{"formula": "monoclinic Mn2O(BO3)", "sg": "P21/c, no. 14", "xc": "derived from displacements and Berry phases for the dielectric response (r2SCAN+U)", "lowest polar phonon frequency [cm^-1]": 108}